Simulation summary

Q: What does HSE06 hybrid DFT give for C on N's site next to Ti on Al's site in wurtzite AlN (P63mc) (charge -1, spin 1/2, about Cs symmetry, nucleus: Al with 4 N at 1.87 to 1.90 Å, 3.03 Å from the atom with the most spin, mean of 2 alike) (remark: the isotropic part lacks core polarization)?
A: The a$_{iso}$(²⁷Al) is 16.4 MHz and the ²⁷Al anisotropic hyperfine constant b (A∥ = a + 2b) is 0.83 MHz.

Task: estimate the DD-PBE0 on HSE06 geometries result for Cr$_{Al}$ in sapphire (Al$_{2}$O$_{3}$) (charge +1, spin 1, about C1 symmetry, nucleus: Al with 6 O at 1.85 to 1.96 Å, 3.27 Å from the atom with the most spin) (remark: the isotropic part lacks core polarization).
Answer: a$_{iso}$(²⁷Al) 4.32 MHz and ²⁷Al anisotropic hyperfine constant b (A∥ = a + 2b) 0.83 MHz